First-principles data

conversion of Ni(CH₃C(O)CHC(CH₂)O) to Ni plus CH₃C(O)CHC(CH₂)O (all adsorbed) on a NiSi₂(111) slab terminated by Si atoms by r²SCAN+rVV10//rev-vdW-DF2 (remark: this method puts whole depositions too far uphill) => reaction energy (each species adsorbed separately) 0.19 eV
c-Si, complex formed by a substitutional N atom and a substitutional B atom, charge -1, spin 1/2, about C3v symmetry, nucleus: N with 3 Si at 1.83 to 1.84 Å, part of the defect, 3.48 Å from the atom with the most spin by DD-PBE0 on HSE06 geometries (remark: sensitive to the k-mesh) => isotropic ¹⁴N hyperfine coupling a 32.0 MHz, axial ¹⁴N hyperfine coupling b (A∥ = a + 2b) 0.20 MHz, quadrupole coupling eQVzz/h of ¹⁴N -3.20 MHz, net spin on the atom (in its Voronoi cell) 0.028 electrons